Simulation summary

| compound | space group | method | Zr 4d partial density of states at the Fermi level per eV per Zr atom | Ti 3d partial density of states at the Fermi level per eV per Ti atom | Ru 4d partial density of states at the Fermi level per eV per Ru atom |
|---|---|---|---|---|---|
| ordered Zr2.5Ti0.5Ru2 | P4/mmm | DFT-r2SCAN | 0.37 | 0.75 | 0.22 |